According to HSE06, a γ′-AlPt$_{3}$(311) slab (t$_{film}$ = 3.5 Å) (remark: doubtful: it includes the strain energy of another functional's geometry) has a surface energy σ of 2.1 J m-2.
According to LDA, a SnLi$_{2}$O$_{3}$(100) slab (Cmc2$_{1}$) (t$_{film}$ = 5.0 Å) (remark: doubtful: it includes the strain energy of another functional's geometry) has a surface energy σ of 0.7 J m-2.
At the r2SCAN level, a La$_{2}$S$_{3}$(010) slab (C2/m) (t$_{film}$ = 6.3 Å) shows a surface energy σ of 0.5 J m-2.
According to PBEsol, an ordered TaW$_{0.8}$Mo$_{0.2}$(110) slab (P4/mmm) (t$_{film}$ = 9.1 Å) has a surface energy σ of 3.1 J m-2.
According to r2SCAN, the (100) surface of GaAl2AsSb2 (I-4m2) (10.6 Å film) has a surface energy σ of 0.7 J m-2.
At the HSE06 level, a GaPd$_{2}$Sr$_{2}$(100) slab (C2/c) (t$_{film}$ = 9.8 Å) (remark: doubtful: it includes the strain energy of another functional's geometry) shows a surface energy σ of 0.6 J m-2.
According to SevenNet-l3i5 (machine-learned potential), a GaSb(100) slab (I-4m2) (t$_{film}$ = 10.9 Å) has a surface energy σ of 0.2 J m-2.
According to r2SCAN, the (110) surface of MgSc3Ni2 (P4/mmm) (6.7 Å film) has a surface energy σ of 1.3 J m-2.